formula	space group	method	spectral reflectance R(λ) at 450 nm [%]	spectral reflectance R(λ) at 550 nm [%]	spectral reflectance R(λ) at 633 nm [%]	spectral reflectance R(λ) at 650 nm [%]
MnCuSb	F-43m	r²SCAN	55	48	48	49
rhombohedral Bi4La8SbTe3	R-3m	r2SCAN+rVV10	36	35	34	33
Y3S2	R-3m	r²SCAN	37	52	55	55
orthorhombic Ca2Rh2Sn	Immm	r²SCAN	48	50	47	47
tetragonal LaMg2Y	P4/mmm	r²SCAN	57	58	60	60
tetragonal InSc6Zn	P4/mmm	r²SCAN	39	53	59	60
orthorhombic B10Nd2Ni	Pbam	r²SCAN	35	39	43	43
orthorhombic AuCZr2	Cmcm	r²SCAN	44	46	46	46
CaLaSeS	R3m	r2SCAN+rVV10	10	14	11	9
orthorhombic Ga4IrSc	Cmcm	r²SCAN	56	59	59	59
Ba2IrZn	Amm2	r²SCAN	48	49	51	50
orthorhombic CoP2Ta	Pnma	r²SCAN	45	46	45	45
monoclinic B2Ni3Zn	C2/m	r²SCAN	46	51	52	52
monoclinic InSnY2	P21/m	r²SCAN	42	42	42	41
orthorhombic AuRh5Zr6	Immm	r²SCAN	35	40	58	61
hexagonal Pb2TcTh6	P-62m	r²SCAN	58	62	65	66
Hf2TaZn6	P6/mmm	r²SCAN	45	48	53	53
Hf3InC2	P63/mmc	r²SCAN	46	49	46	46
SrAu2Al	Pnma	r²SCAN	59	62	63	63
rhombohedral Mo3TaZr2	R-3m	r²SCAN	62	65	63	63
hexagonal Ge2Pd3Y	P63/mmc	r²SCAN	40	55	64	66
rhombohedral Mo4Ta3	R-3m	r²SCAN	56	57	60	60
CsCl-type MgY	-	r²SCAN	60	52	54	54
orthorhombic CaSi2Zn	Cmcm	r²SCAN	46	52	57	58
orthorhombic Au3MgSn	Pmmn	r²SCAN	70	77	79	79
monoclinic MgNiSi2	P21/m	r²SCAN	50	46	43	44
tetragonal AgHfZr4	P4/mmm	r²SCAN	54	59	62	62
monoclinic Au6Cu5Zn	P2/m	r²SCAN	49	65	79	82
cubic Ba4Bi3FeO12	Im-3m	r2SCAN+U	21	20	19	19
orthorhombic La2Si6Zn3	Cmcm	r²SCAN	57	52	53	53
monoclinic Ag8Al2Sn	C2/m	r²SCAN	66	68	72	72
L21 MnRh2Sb	-	r²SCAN	38	40	41	41